Cu$_{7}$La$_{3}$Si$_{4}$ [C2/m] was studied in r2SCAN, where its average interband contribution to Im(ε) in the 800–2500 nm range equals 33. Y2NiRh3As4 [P-4m2] was studied in r2SCAN, where its ρ × λ (worst axis) equals 32.6 ×10⁻¹⁶ Ω m². MoTa [Cmmm] was studied in r2SCAN, where its Ta 5d projected DOS at the Fermi level (states/eV per Ta atom) equals 0.66 and its Mo 4d projected DOS at the Fermi level (states/eV per Mo atom) equals 0.52. Within r2SCAN, Au$_{3}$AgMg$_{2}$ [P4/mmm] is found to have an ε$_{2}$ at 3 eV excluding the intraband (Drude) term of 3.1 and an ε$_{2}$ at 5 eV excluding the intraband (Drude) term of 3.3. Within r2SCAN, K$_{2}$ZnSi [Cmcm] is found to have an elastic tensor component C$_{44}$ of 21.8 GPa, an elastic tensor component C$_{55}$ of 7.3 GPa and an elastic tensor component C$_{66}$ of 4.6 GPa. Li$_{2}$CsSbS$_{4}$ [I-42m] was studied in r2SCAN+rVV10, where its in-plane (ab) electron effective mass equals 0.84 m_e and its electron effective mass along [001] equals 0.66 m_e. Tl$_{3}$InAs$_{2}$O$_{8}$ [C2/m] was studied in r2SCAN, where its mean atoms-in-molecules (AIM) charge on Tl equals 0.79 e, its mean atoms-in-molecules (AIM) charge on In equals 2.09 e, its mean atoms-in-molecules (AIM) charge on As equals 2.79 e and its mean atoms-in-molecules (AIM) charge on O equals -1.25 e. Within r2SCAN, SrAu2In5 [Immm] is found to have an electronic density of states at the Fermi level N(E$_{F}$) of 0.34 per eV per atom. Ti2BiS [R-3m] was studied in r2SCAN, where its mean atoms-in-molecules (AIM) charge on Ti equals 1.34 e, its mean atoms-in-molecules (AIM) charge on Bi equals -0.95 e and its mean atoms-in-molecules (AIM) charge on S equals -1.73 e. Within r2SCAN+rVV10, AlAgBa$_{2}$ [R3m] is found to have an ε$_{2}$ at 3 eV excluding the intraband (Drude) term of 3.2 and an ε$_{2}$ at 5 eV excluding the intraband (Drude) term of 3.2. Sn$_{3}$PdIr$_{2}$La$_{3}$ [P-62m] was studied in r2SCAN, where its free-carrier plasma frequency equals 2.96 eV, its Fermi-surface rms average of v$_{F}$ equals 4.27 ×10⁵ m/s, its electrical resistivity times electron MFP equals 26.6 ×10⁻¹⁶ Ω m², its minimum plasma frequency equals 2.35 eV, its largest principal plasma frequency equals 3.92 eV and its electrical resistivity times electron mean free path (ρ·λ) for transport along the best axis equals 15.8 ×10⁻¹⁶ Ω m². Within r2SCAN, La3Al2Sn4 [C2/m] is found to have an ε$_{2}$ at 3 eV excluding the intraband (Drude) term of 17 and an ε$_{2}$ at 5 eV excluding the intraband (Drude) term of 7.9. Au$_{2}$Pd$_{3}$Sc$_{4}$ [C2/m] was studied in r2SCAN, where its ε′(633 nm) equals -2.2 and its optical dielectric constant (imaginary part, 633 nm) equals 9.6. Within r2SCAN, GaIrFeZr [F-43m] is found to have an E$_{f}$ of -0.50 eV/atom. Mg$_{2}$BaS$_{3}$ [Immm] was studied in HSE06, where its calculated band gap E$_{g}$ equals 2.94 eV. Within HSE06, RuCoBa$_{2}$O$_{6}$ [I4/mmm] is found to have a size of the largest magnetic moment inside any cobalt atomic sphere of 3.06 Bohr magnetons, a size of the largest magnetic moment inside any ruthenium atomic sphere of 1.55 Bohr magnetons and a size of the largest magnetic moment inside any oxygen atomic sphere of 0.22 Bohr magnetons. Within r2SCAN+rVV10, NpIn$_{2}$I$_{4}$Br$_{2}$ [C2/m] is found to have an E$_{f}$ of -0.97 eV/atom. Within r2SCAN, AuScY [Pnma] is found to have an E$_{f}$ of -0.73 eV/atom. Within r2SCAN + spin-orbit coupling, Bi$_{2}$Ca$_{2}$Sr$_{2}$O [I4/mmm] is found to have a SOC-induced valence-band spin splitting of 0.00 meV, an α (VB spin splitting) of 0.00 eV Å, a conduction-band spin splitting of 0.00 meV and a spin-splitting coefficient α$_{CB}$ of 0.00 eV Å. Within r2SCAN, CuRh$_{9}$W$_{2}$ [P4/mmm] is found to have a W-site V$_{zz}$ of 0.31 ×10²¹ V/m², an EFG asymmetry (W) of 0.00, a Cu-site V$_{zz}$ of 1.15 ×10²¹ V/m², an EFG asymmetry (Cu) of 0.00, a magnitude of C$_{Q}$(Cu) of 6.11 MHz and a highest-frequency Cu NQR line of 3.06 MHz. Within r2SCAN, Am$_{2}$FeBaS$_{5}$ [I4/mcm] is found to have a magnetization of 0.45 T and a DOS spin polarization at E$_{F}$ of 100 %. Within r2SCAN+rVV10, Ag2Pb5Cl12 [C2/m] is found to have a mean atoms-in-molecules (AIM) charge on Ag of 0.62 e, a mean atoms-in-molecules (AIM) charge on Pb of 1.36 e and a mean atoms-in-molecules (AIM) charge on Cl of -0.67 e. Within r2SCAN+U, Ba3Fe2IrO9 [P-3m1] is found to have an average QTAIM atomic volume of Ba of 20.8 Å3, an average QTAIM atomic volume of Fe of 7.8 Å3, an average QTAIM atomic volume of Ir of 10.4 Å3 and an average QTAIM atomic volume of O of 12.1 Å3. Within r2SCAN+rVV10, BaSr2CaS4 [P2/m] is found to have an elastic tensor component C$_{46}$ of 11.9 GPa.